First-principles data

* Co2NiAgAl4 (space group Cmmm): PET-OMat-S (machine-learned potential) compression modulus 144 GPa
* Ni6SiS2 (space group I4mm): MACE-MPA-0 (machine-learned potential) compression modulus 138 GPa
* BaAs3 (space group C2/m): r²SCAN compression modulus 39 GPa
* SrNi2Zn3 (space group P6/mmm): PET-OMat-S (machine-learned potential) compression modulus 78 GPa
* Bi2TeSe2 (space group Cm): r2SCAN+D3(BJ) compression modulus 30 GPa
* RbK2H2F (space group I4/mmm): PET-MAD-S 1.6+D3(BJ) (machine-learned potential) compression modulus 20 GPa
* Ti3IrCo2 (space group P-3m1): r²SCAN compression modulus 188 GPa
* AuCu2Sn3 (space group P-3m1): GGA-PBEsol compression modulus 91 GPa
* Zr6N6Te2S (space group P-31m): GGA-PBEsol compression modulus 151 GPa
* CrPt2Al (space group P4/mmm): HSE06 compression modulus 192 GPa
* LaRuPdSi2 (space group I-4m2): GGA-PBEsol compression modulus 140 GPa
* PtRh3Ni2Al6 (space group I4mm): SevenNet-0 (machine-learned potential) compression modulus 166 GPa
* ZrMnZn3Cu (space group R3m): PET-OMat-S (machine-learned potential) compression modulus 100 GPa
* LiMnCl3 (space group R-3): LDA compression modulus 41 GPa
* Rb4Cd4O2Se3S (space group P1): MACE-MPA-0 (machine-learned potential) compression modulus 22 GPa
* Pt5Cu3 (space group R-3m): HSE06 compression modulus 222 GPa
* Ca2MnO3 (space group Immm): GGA-PBEsol compression modulus 128 GPa
* GaSi3C3N (space group Pm): HSE06 compression modulus 225 GPa
* CsLaTeS (space group P1): PET-OMAD-S (machine-learned potential) compression modulus 28 GPa
* HfTi2Se (space group Cmcm): GGA-PBEsol compression modulus 142 GPa
* Zr3SiC (space group Cmcm): PET-OMAD-S (machine-learned potential) compression modulus 137 GPa
* CuAg5Al9 (space group C2): PET-OMAD-S (machine-learned potential) compression modulus 98 GPa
* ordered InTe0.5S0.5 (space group Pmn2_1): PET-MAD-S 1.6+D3(BJ) (machine-learned potential) compression modulus 30 GPa
* Nb3WPt2Al6 (space group R3m): r²SCAN compression modulus 189 GPa